Simulation summary

Na2SnOsO6 [#2]
functional: the RPA on the volume (on r2SCAN's orbitals)
volume in the random-phase approximation: 12.72 Å3/atom